* AgNbO3 in R3c: LDA+U me* 1.01 m_0
* C in R-3m, -2% biaxial strain in the (0001) plane: rev-vdW-DF2 (remark: without LO-TO splitting) highest phonon wavenumber at q = 0 (without LO–TO splitting) 1682 1/cm; vs measured: unstrained C (diamond, Fd-3m): highest zone-centre phonon = 1332 cm⁻¹ (single crystal, T2g, Raman)
* GeSiO4 in C2/m, at 1.5 GPa: rigid-ion Morse (force field) atomic volume 8.8 Å^3/atom
* triclinic PbHfGeSiO8 in P-1: DFT (LDA) hole conductivity effective mass (directional harmonic mean) 1.623 m_0